Computed values

With r²SCAN, we obtain for a Zn atom (bonded to 4 O; 3.92 Å from the defect) at an O vacancy (charge +2; the missing O was bonded to 1 In and 3 Zn; nearest metals In at 2.0 Å, Zn at 2.0 Å, Zn at 2.3 Å, Zn at 3.1 Å and Zn at 3.2 Å) in low-density a-InGaZnO4 model with ρ = 4.75 g·cm⁻³ (remark: such values missed their lab check; a learned potential made the glass) a ⁶⁷Zn quadrupolar coupling constant C_Q of 39.0 MHz and a quadrupolar asymmetry of 0.52.

Calculations on a Cl atom (bonded to Hf of the surface; accepting an H bond from O) of reacted SiMe3Cl (split into C3H9Si (on O) and Cl (on Hf)) on OH-terminated m-HfO2(001) (7.6 bridging OH nm⁻²) (areal coverage of 0.95 per square nanometer) with PBEsol ΔSCF on r2SCAN+rVV10 geometries (remark: not checked against measurements; other products may be lower) yield a shift in chlorine 2p3/2 binding energy from that of chlorine bonded to silicon in trimethylchlorosilane (TMCS) vapor of -2.43 eV.

With PBEsol, we obtain for a pseudomorphic Re film on Mo(100) (remark: the same calculation in r2SCAN+rVV10 missed its lab check on wetting) a formation energy per atom of monolayer 1 relative to the unstrained bulk metal (negative = wetting) of 0.13 eV, an energy change per atom on transferring metal from its unstrained bulk to monolayer 2 of 0.26 eV, an energy change per atom on transferring metal from its unstrained bulk to monolayer 3 of 0.33 eV, an areal energy cost of depositing the first monolayer from the bulk metal (negative if favorable) of 0.21 J m-2, a binding energy per atom of the first monolayer relative to free atoms (positive = bound) of 8.66 eV and an energy change per atom on swapping the first monolayer with the substrate's outermost layer of -0.12 eV.

Calculations on Mg substituting for Si (Mg_{Si}) in 4H-carborundum (space group P6_3mc) (4H polytype, quasicubic silicon site, -2 charge state, defect density 1 × 10²⁰ cm⁻³, without phonon-electron scattering) with PBEsol (partly with r2SCAN force constants) + T-matrix and Boltzmann transport (remark: the same calculation in r2SCAN missed its lab check on dopants that give free carriers; the defect's scattering is probably a little low) yield a defect contribution to the mean phonon scattering rate at 2 THz of 0.096 ns⁻¹, a defect contribution to the mean phonon scattering rate at 3 THz of 0.48 ns⁻¹, a defect contribution to the mean phonon scattering rate at 4 THz of 1.6 ns⁻¹, a defect contribution to the mean phonon scattering rate at 6 THz of 23 ns⁻¹, a defect contribution to the mean phonon scattering rate at 8 THz of 110 ns⁻¹ and a defect contribution to the mean phonon scattering rate at 12 THz of 57 ns⁻¹.

With r2SCAN+rVV10, we obtain for Ti6 cluster on freestanding monolayer MoS2 with one in 16 top S atoms missing (most stable configuration found, no reaction with the surface) (remark: this method missed its lab check; each separated part has a vacancy of its own; rests on an intact structure that is metastable against reacting with the surface; the flat form isn't level) a −E_form per atom of the adsorbed cluster, relative to isolated adatoms (positive = stable) of -1.32 eV, a dissociation energy for loss of one atom as an isolated adatom of -1.35 eV, an energy required to break up into separate 4- and 2-atom clusters on the surface of -0.66 eV and an energy required to break up into separate 3- and 3-atom clusters on the surface of -0.16 eV.

Calculations on a free-standing 0.71 nm thick (100) film of CoSi2 (space group Fm-3m) (5 atomic layers, both faces Si-terminated, with 7.1 F atoms/nm² adsorbed in an ordered layer on the top face) with r²SCAN (remark: this method missed its lab check on elements' work functions) yield an electron work function W, mean of the top and bottom sides of 5.47 eV.

With scalar-relativistic LDA, we obtain for a free pair of neutral niobium and xenon atoms (lowest-energy state found, with respect to the isolated atoms) (remark: not checked against measurements) a potential energy of interaction with the atoms 0.8 Å apart of 634.3 eV, a potential energy of interaction with the atoms 0.9 Å apart of 406.9 eV, a potential energy of interaction with the atoms 1 Å apart of 270.6 eV, a potential energy of interaction with the atoms 1.1 Å apart of 183.1 eV, a potential energy of interaction with the atoms 1.2 Å apart of 124.9 eV and a potential energy of interaction with the atoms 1.3 Å apart of 86.15 eV.

Calculations on a Ga atom (bonded to 4 O; 2.62 Å from the defect) at interstitial H (charge +1; as a hydroxyl; nearest metals Zn at 2.4 Å, Zn at 2.5 Å, Ga at 2.6 Å, In at 2.7 Å and In at 2.8 Å) in amorphous In-Ga-Zn oxide (In:Ga:Zn = 4:2:3) with r²SCAN (remark: not checked against measurements; a learned potential made the glass; without the cell's charged background, about 0.2 eV higher per unit of positive charge; with the core hole its sign may differ) yield an initial-state contribution to the Ga 1s binding energy shift from the average over Ga atoms in the defect-free film of -0.12 eV and an initial-state chemical shift of the Ga 1s XPS binding energy from the same atom's defect-free value of 0.15 eV.

With ωB97M-V//ωB97X-D3(BJ), we obtain for gaseous V(NEtMe) (name: (ethylmethylamido)vanadium) a cation relaxation energy (E_rearranged − E_neutral geometry) of -0.28 eV and a ΔE for anion relaxation from the neutral equilibrium structure of -0.08 eV.

Calculations on gaseous GaHMeCl (name: chlorohydrido(methyl)gallium) with ωB97X-D3(BJ) yield a ZPE of 1.199 eV, a harmonic wavenumber of the lowest-frequency vibration of 35 cm^-1 and a highest harmonic frequency ω_max of 3166 cm^-1.

Calculations on gaseous BH(NEt2)⁺ (singlet, cation of: (diethylamido)hydridoboron) with ωB97X-D3(BJ) yield a distance between the central B atom and a coordinating H atom of 1.174 angstrom, a r(B-N) of 1.312 angstrom and a ∠H–B–N of 180 deg.

Calculations on a Ga atom (neighbours O at 1.82, 1.84, 1.85 and 1.85 Å; nearest metal Ga at 3.07 Å) in amorphous Ga-Zn oxide (Ga:Zn = 5:1) (defect-free, quenched sample 1) with LAK ΔSCF on r2SCAN geometries (remark: not checked against measurements; a learned potential made the glass) yield an EB(Ga 2p) − ⟨EB(Ga 2p, defect-free film)⟩ of 0.21 eV.

Calculations on diffusion of interstitial Al in monoclinic gallia (path: the lowest for long-range travel along one line, charge +3) with HSE06 (remark: not checked against measurements) yield a migration energy barrier of 0.81 eV.

Calculations on Sb substituting for Se (Sb_{Se}) in alpha-germanium monoselenide (space group Pnma) with HSE06 yield a shortest Sb–Ge separation, defect charge 0 of 2.68 angstrom, a Sb dopant offset from the lattice site at q = 0 of 0.12 angstrom, a shortest Sb–Ge separation, defect charge -1 of 2.66 angstrom and a Sb dopant offset from the lattice site at q = -1 of 0.20 angstrom.

Calculations on surface decomposition of CH2CNH* to CH2CN* + H* on the Al termination of RuAl(100) with optB88-vdW//rev-vdW-DF2 (remark: not checked against measurements) yield a reaction energy relative to isolated adsorbed species, without coadsorbate interactions of 0.04 eV.

Calculations on a Cl atom (bonded to Zr, and to Ti of the surface; Cl-Zr 2.77 Å, Cl-surface Ti 2.64 Å; one of 2 alike) of intact adsorbed ZrCl4 on bare C54-TiSi2(001) (coverage 0.64 per nm²) with PBEsol ΔSCF on r2SCAN+rVV10 geometries (remark: its lab check passed, but had no case like this; the thin slab distorts; the surface is metastable, as it has a lower form; partly dissociated, with a bond stretched by over 18%) yield a Cl 2p3/2 BE (vs. EF, one-point calibration to experiment) of 198.71 eV.

Calculations on the formation of the ReF5⁺/F⁻ ion pair in electron collisions with free ReF6 molecules with PBE0-D3(BJ)//ωB97X-D3(BJ) (remark: not checked against measurements) yield a thermodynamic energy threshold E_thr at 0 K of 10.93 eV.

Calculations on the gas-phase dissociation Zr(OEt)3 → Zr(OEt)2 + OEt with PBE0-D3(BJ)//ωB97X-D3(BJ) (remark: not checked against measurements; a ground state's spin is unsure; a structure keeps a stray imaginary mode) yield a BDE(0 K) of 5.02 eV.

Calculations on the reaction MoCp(CO)2(NO)(g) + 2 HCHO(g) → Mo(s) + CO2(g) + 2 C2H2(g) + HCN(g) + 3 CO(g) + 2 H2(g) with r2SCAN+rVV10//rev-vdW-DF2 (remark: this method missed its lab check, putting depositions too far uphill) yield a reaction energy from total electronic energies of 6.28 eV, a Gibbs free energy of reaction at 200 °C and 1 bar partial pressure of each gas of 1.52 eV, a Gibbs free energy of reaction at 300 °C and 1 bar partial pressure of each gas of 0.67 eV and a Gibbs free energy of reaction at 400 °C and 1 bar partial pressure of each gas of -0.19 eV.

With scalar-relativistic r2SCAN, we obtain for a free pair of neutral magnesium and potassium atoms (energetically most favorable electronic state identified) an energy separation of the two lowest-lying electronic configurations found at an internuclear distance of 2 Å of 0.33 eV, an energy separation of the two lowest-lying electronic configurations found at an internuclear distance of 2.2 Å of 0.21 eV, an energy separation of the two lowest-lying electronic configurations found at an internuclear distance of 2.4 Å of 0.07 eV, an energy separation of the two lowest-lying electronic configurations found at an internuclear distance of 2.6 Å of 0.08 eV, an energy separation of the two lowest-lying electronic configurations found at an internuclear distance of 2.8 Å of 0.24 eV and an energy separation of the two lowest-lying electronic configurations found at an internuclear distance of 3 Å of 0.38 eV.

Calculations on a stack of monoclinic HfO2(010) between TiN(001) electrodes with 3.7 more O per nm² (interface 1) with LAK (remark: one small model of the interface; the same calculation in HSE06 failed its lab check on electron barriers) yield a p-type SBH, EF − E_VBM(oxide) of 2.99 eV.

Calculations on the etch step (*O)2SiF2 + HF(g) + HF(g) → (*O)SiF3 + *OH + HF(g) (HF breaking the Si-O back bond, with a second HF as the proton's relay) on α-quartz SiO2(0001) with 9.7 geminal silanols per nm² (1.44 nm² cell) with r2SCAN+rVV10 (remark: this method missed its lab check on barriers; a higher saddle may lie on the way; the saddle covers only a later part of the step) yield an activation energy Ea, referenced to the adsorbed state of 1.37 eV and an ETS relative to the separated reactants of 0.17 eV.

With detailed balance with unit sticking on optB88-vdW//rev-vdW-DF2, we obtain for H2(ads) on Ir(111) (remark: the same calculation in rev-vdW-DF2 missed its lab check on binding energies) a log10(kd/s⁻¹) for desorption at 200 °C of 11.0, a log10(kd/s⁻¹) for desorption at 300 °C of 10.9 and a log10(kd/s⁻¹) for desorption at 400 °C of 10.9.

With ωB97M-V//ωB97X-D3(BJ), we obtain for the gas-phase dissociation GeF4(OMe2)⁺ (in loosely held pieces) → GeF3(OMe2) + F⁺ (remark: not checked against measurements) an energy of dissociation at 0 K of 12.59 eV.